{"formula": "Sn7C", "sg": "Cm, monoclinic", "xc": "LAK", "calculated band gap [eV]": 0.00}
{"formula": "SnCsI2Br", "sg": "Imma, orthorhombic", "case": "C2/m-ordered", "expt.": "SnCsI2Br (phase not stated): optical gap 1.37 eV (Tauc plot)", "xc": "DFT-r2SCAN", "calculated band gap [eV]": 0.24}